When In4NiPd (P4/mmm, No. 123) is calculated with MS-PBEl, the formation energy is -0.30 eV per atom.

We ran HSE06 on HgCd5SSe5 (R3, No. 146) and found that its lattice constant a is 7.485 Å, its lattice constant c is 21.17 Å, its density is 5.770 g/cm³ and its mean distance to the nearest neighbour is 2.618 Å.

When BaO4 (P2/m, No. 10) is calculated with r2SCAN+rVV10, the formation energy is -1.13 eV per atom.

We ran PET-MAD-S 1.6 (machine-learned potential) on ScZr2Au3Al3 (Amm2) and found that its shear modulus (Hill average) is 51.96 GPa, its Young's modulus (Hill average) is 136.9 GPa, its Poisson's ratio (Hill average) is 0.317, its longitudinal speed of sound in a polycrystal is 4.643 km/s, its transverse speed of sound in a polycrystal is 2.403 km/s and its elastic Debye temperature is 303.1 K.

When Au2O (Imma, No. 74) is calculated with HSE06, the calculated band gap is 0.91 eV.

When ilmenite CdSnO3 (R-3) (-2% uniaxial strain along [11-20]) is calculated with PBEsol, the volume is 12.9 Å³ per atom.

When BaIrGeO6 (P312) is calculated with rSCAN, the net magnetic moment is 0.33 μB per atom.

When In2Si2O7 (Fd-3m, No. 227) ((001) biaxial strain, ε∥ = +2%, ε⊥ = 0) is calculated with r2SCAN, the calculated smallest direct gap is 2.747 eV.

When CH3Cl (P2_1/c, No. 14) is calculated with DD-r2SCANH, the calculated band gap is 9.44 eV.

We ran rVV10 on C6H6IP (P2_1/m, No. 11) (at 2 gigapascals) and found that its mean electron effective mass is 1.03 electron masses.

When In4Au5AgSb4 (P-1, No. 2) is calculated with vdW-DF, the density of states within about 0.4 eV of the Fermi level is 0.379 states/eV per atom.

We ran PBEsol on Pd3Te8 (R-3, No. 148) and found that its formation energy is -0.28 eV per atom.

When H8Co3P2O12 (P2_1/c, No. 14) is calculated with PBEsol, the bulk modulus is 75 GPa.

When CrSbBi (C2/m, No. 12) is calculated with HSE06, the calculated band gap is 0.00 eV.

When PuCs2O2Br4 (C2/m, No. 12) is calculated with r2SCAN, the hole mass (harmonic mean over directions) is 1.646 m_e and the largest spin moment on one atom is 2.316 μB.

When Sn2AgCuPd4 (P4/nmm, No. 129) (at 16 gigapascals) is calculated with r2SCAN, the lattice constant a is 4.322 Å, the lattice constant c is 12.68 Å, the density is 11.70 g/cm³, the mean distance to the nearest neighbour is 2.664 Å, the shortest distance from Pd to its first shell of neighbours is 2.630 Å and the longest distance from Pd to its first shell of neighbours is 3.305 Å.

We ran r2SCAN on PbS2 (P4/nmm, No. 129) and found that its volume is 22.6 Å³ per atom.

We ran MACE-MPA-0+D3(BJ) (machine-learned potential) on BaAl2GeO6 (R-3) and found that its lowest optical phonon at the zone centre (negative if imaginary) is 55.08 cm⁻¹.

We ran GW (G0W0 from HSE06) on AgBC4N4 (P-43m, No. 215) and found that its calculated band gap is 8.01 eV.

We ran HSE06 on Al2Cr3ZrC2 (P3m1, No. 156) and found that its density of states within about 0.2 eV of the Fermi level is 0.253 states/eV per atom, its shear modulus (Hill average) is 137.0 GPa, its Young's modulus (Hill average) is 330.9 GPa, its elastic constant C11 is 361.4 GPa, its elastic constant C12 is 86.29 GPa and its elastic constant C13 is 119.0 GPa.

When SiO2 (P21) is calculated with MS-PBEl, the calculated band gap is 6.20 eV. Experimentally, SiO2 (amorphous, fused silica) has a band gap of 8.9 eV.

We ran HSE06 on Zn5Mg2Se2Te5 (R3m, No. 160) (lattice parameters set to Mg2Cd5Se2Te5 values) and found that its calculated smallest direct gap is 1.281 eV.

We ran PBEsol+SOC on YP (Fm-3m) and found that its density of states within about 0.2 eV of the Fermi level is 0.116 states/eV per atom.

We ran optB86b-vdW on Ru3WNb2Ti2 (I4mm, No. 107) (remark: doubtful: it includes the strain energy of another functional's geometry) and found that its energy relative to the P4mm order with 17% unlike pairs is -16.72 meV/atom.